SevenNet-0 (machine-learned potential) run on GeNiPdSi [Pm, No. 6] finished: bulk modulus K = 140 GPa